Calculated properties

With r²SCAN+rVV10, we obtain for Ta2WSeS5 (space group Cm) a G of 35.7 GPa, an elastic modulus of 88.1 GPa, a Poisson's ratio of 0.23, a theoretical density of 7.46 g/cm3, a B of 39.8 GPa and an elastic anisotropy index Aᵁ of 5.9.
Calculations on Na2SnSe3 (space group P21/c) with r²SCAN+rVV10 yield a G of 9.0 GPa, an elastic modulus of 23.1 GPa, a Poisson's ratio of 0.29, a theoretical density of 4.07 g/cm3, a B of 17.9 GPa and an elastic anisotropy index Aᵁ of 0.83. Experiment gives Na2SnSe3 (orthorhombic) a density of 3.86 g/cm³ (single crystal, calculated from X-ray cell).
Calculations on Ta2Mn3Sn (space group P63/mmc) with r²SCAN yield a G of 93.5 GPa, an elastic modulus of 228 GPa, a Poisson's ratio of 0.22, a theoretical density of 11.3 g/cm3, a B of 134 GPa and an elastic anisotropy index Aᵁ of 0.09.
With r²SCAN, we obtain for ScHfAs2 (space group I41/amd) a G of 71.2 GPa, an elastic modulus of 176 GPa, a Poisson's ratio of 0.24, a theoretical density of 7.76 g/cm3, a B of 113 GPa and an elastic anisotropy index Aᵁ of 0.87.